First-principles data

Zn₃As₂O₈ (space group P2₁/c, no. 14) by r2SCAN meta-GGA => root-mean-square displacement of Zn along one axis at 298 K 0.101 Å, root-mean-square displacement of As along one axis at 298 K 0.084 Å, root-mean-square displacement of O along one axis at 298 K 0.109 Å
Ni₂Zr₄N (space group Fd-3m, no. 227) by r2SCAN meta-GGA => root-mean-square displacement of Zr along one axis at 298 K 0.082 Å, root-mean-square displacement of Ni along one axis at 298 K 0.122 Å, root-mean-square displacement of N along one axis at 298 K 0.069 Å
V4Co5As5 (space group I-4) by r2SCAN meta-GGA => root-mean-square displacement of V along one axis at 298 K 0.059 Å, root-mean-square displacement of Co along one axis at 298 K 0.060 Å, root-mean-square displacement of As along one axis at 298 K 0.063 Å
RhGdSr₃O₆ (space group R-3c, no. 167) by r2SCAN meta-GGA => root-mean-square displacement of Sr along one axis at 298 K 0.075 Å, root-mean-square displacement of Gd along one axis at 298 K 0.064 Å, root-mean-square displacement of Rh along one axis at 298 K 0.056 Å, root-mean-square displacement of O along one axis at 298 K 0.082 Å
PdNi₂F₆ (space group P4₂/mnm, no. 136) by r2SCAN+U => root-mean-square displacement of Ni along one axis at 298 K 0.077 Å, root-mean-square displacement of Pd along one axis at 298 K 0.076 Å, root-mean-square displacement of F along one axis at 298 K 0.105 Å
SnHg₂Se₄ (space group I-4, no. 82) by r2SCAN+rVV10 => root-mean-square displacement of Hg along one axis at 298 K 0.163 Å, root-mean-square displacement of Sn along one axis at 298 K 0.115 Å, root-mean-square displacement of Se along one axis at 298 K 0.125 Å
RbAlN₄H₈ (space group P4/n, no. 85) by r2SCAN+rVV10 => root-mean-square displacement of Rb along one axis at 298 K 0.173 Å, root-mean-square displacement of Al along one axis at 298 K 0.117 Å, root-mean-square displacement of N along one axis at 298 K 0.151 Å, root-mean-square displacement of H along one axis at 298 K 0.199 Å
CuLaBaSe₃ (space group Pnma, no. 62) by r2SCAN+rVV10 => root-mean-square displacement of Ba along one axis at 298 K 0.107 Å, root-mean-square displacement of La along one axis at 298 K 0.092 Å, root-mean-square displacement of Cu along one axis at 298 K 0.130 Å, root-mean-square displacement of Se along one axis at 298 K 0.097 Å